Computed values

crystal; space group; functional; remark; RPBE energy of the O2 dissociation transition state relative to the gas-phase molecule and clean surface [eV]
Cu8As(010); Cmcm, No. 63; RPBE; on the Cu side of (010), next to Cu, at a higher saddle than the lowest, with the bond at 1.66 Å; -0.316